First-principles data

formula, space group, theory, remark, formation energy [eV/atom]
trigonal MgBePH, "P3m1, #156", LDA, -, -0.4
monoclinic BaZrAs2O8, "C2/m, #12", LDA, doubtful: it includes the strain energy of another functional's geometry, -2.4
monoclinic Ga3AlPN3, "Pm, #6", mBEEF, doubtful: it includes the strain energy of another functional's geometry, -0.6
NaGaSe2, I-42d, HSE06, -, -1.0
La4IrZn3, P4/mmm, PET-OMat-S (machine-learned potential), -, -0.4
W2MnRu, Fm-3m, HSE06, -, 0.5
tetragonal TaNbMoRh, "P4mm, #99", PET-OMat-S (machine-learned potential), -, -0.3
orthorhombic Ti2TaMo3, "Cmm2, #35", HSE06, doubtful: it includes the strain energy of another functional's geometry, 0.0